{"formula": "Y3Ga5O12", "sg": "Ia-3d", "xc": "G₀W₀@r2SCAN", "calculated difference between the direct and fundamental G0W0 band gaps without excitonic effects [eV]": 0.00}
{"formula": "Ag2MgScF7", "sg": "Imm2", "xc": "G₀W₀@r2SCAN", "calculated difference between the direct and fundamental G0W0 band gaps without excitonic effects [eV]": 0.10}
{"formula": "berlinite (aluminium orthophosphate)", "sg": "P3121", "xc": "G₀W₀@r2SCAN", "calculated difference between the direct and fundamental G0W0 band gaps without excitonic effects [eV]": 0.09}
{"formula": "aluminum orthotantalate (AlTaO4)", "sg": "C2/m", "xc": "G₀W₀@r2SCAN", "calculated difference between the direct and fundamental G0W0 band gaps without excitonic effects [eV]": 0.31}